## gaseous SbH(NEtMe)2⁺, doublet, cation of: bis(ethylmethylamido)hydridoantimony
ωB97X-D3(BJ) results
zero-point energy: 6.216 eV

## gaseous Ru(NH2)(hfac)(CO)2⁺, doublet, cation of: amidodicarbonyl(hexafluoroacetylacetonato)ruthenium
ωB97X-D3(BJ) results
zero-point energy: 3.057 eV

## gaseous AsH(OiPr)2⁻, doublet, anion of: diisopropoxyarsine
ωB97X-D3(BJ) results
zero-point energy: 5.495 eV

## gaseous BCl2(NiPr2)⁺, doublet, cation of: dichloro(diisopropylamino)borane
ωB97X-D3(BJ) results
zero-point energy: 5.527 eV

## gaseous NbPhF4⁻, doublet, anion of: tetrafluoro(phenyl)niobium
ωB97X-D3(BJ) results
zero-point energy: 2.677 eV

## gaseous Sb(NHMe)3⁻, doublet, anion of: tris(methylamido)antimony
ωB97X-D3(BJ) results
remark: the ion is at best metastable
zero-point energy: 4.341 eV

## gaseous VCl3(OtBu)⁻, triplet, anion of: (tert-butoxo)trichlorovanadium
ωB97X-D3(BJ) results
zero-point energy: 3.531 eV

## gaseous Ti(vinyl)(NMe2)3, name: tris(dimethylamido)(vinyl)titanium
ωB97X-D3(BJ) results
zero-point energy: 7.852 eV

## gaseous TeH(NEt2)⁻, doublet, in loosely held pieces, anion of: (diethylamido)hydridotellurium
ωB97X-D3(BJ) results
zero-point energy: 3.834 eV

## gaseous MoO2Cl2(thf), name: dichlorodioxo(tetrahydrofuran)molybdenum
ωB97X-D3(BJ) results
zero-point energy: 3.537 eV

## gaseous LaCp2Br⁺, doublet, cation of: bromobis(cyclopentadienyl)lanthanum
ωB97X-D3(BJ) results
zero-point energy: 4.569 eV

## gaseous SiF3(hmds)⁺, doublet, cation of: (bis(trimethylsilyl)amino)trifluorosilane
ωB97X-D3(BJ) results
zero-point energy: 6.553 eV

## gaseous Pd(OH)(dmap)⁻, doublet, anion of: (1-dimethylamino-2-propoxo)(hydroxo)palladium
ωB97X-D3(BJ) results
zero-point energy: 4.990 eV

## gaseous Ti(SiH3)(NMe2)3⁺, doublet, rearranged, cation of: tris(dimethylamido)(silyl)titanium
ωB97X-D3(BJ) results
zero-point energy: 7.494 eV

## gaseous Y(NH2)(OiPr)2⁺, doublet, cation of: amidodiisopropoxoyttrium
ωB97X-D3(BJ) results
zero-point energy: 5.984 eV

## gaseous Cu(acac)(PMe3), name: (acetylacetonato)(trimethylphosphine)copper
ωB97X-D3(BJ) results
zero-point energy: 6.213 eV

## gaseous Cu(nacnac)(NCMe), name: (acetonitrile)(N,N'-dimethyl-2,4-pentanediiminato)copper
ωB97X-D3(BJ) results
zero-point energy: 6.614 eV

## gaseous Ru(CO)4(PH3)⁻, doublet, in loosely held pieces, anion of: tetracarbonyl(phosphine)ruthenium
ωB97X-D3(BJ) results
zero-point energy: 1.534 eV

## gaseous Co(iPr-amd)2⁻, triplet, anion of: bis(N,N'-diisopropylacetamidinato)cobalt
ωB97X-D3(BJ) results
remark: the ion is at best metastable
zero-point energy: 13.237 eV

## gaseous Sc(NH2)(NEtMe)2⁻, doublet, anion of: amidobis(ethylmethylamido)scandium
ωB97X-D3(BJ) results
zero-point energy: 6.586 eV

## gaseous Ge(Me-amd)2⁻, doublet, rearranged, anion of: bis(N,N'-dimethylacetamidinato)germanium
ωB97X-D3(BJ) results
remark: the ion is at best metastable
zero-point energy: 7.071 eV

## gaseous InCp3⁻, doublet, rearranged, anion of: tris(cyclopentadienyl)indium
ωB97X-D3(BJ) results
zero-point energy: 6.739 eV

## gaseous Cr(CO)5(OH2), name: aquapentacarbonylchromium
ωB97X-D3(BJ) results
zero-point energy: 1.834 eV

## gaseous VCl3(OtBu), name: (tert-butoxo)trichlorovanadium
ωB97X-D3(BJ) results
zero-point energy: 3.570 eV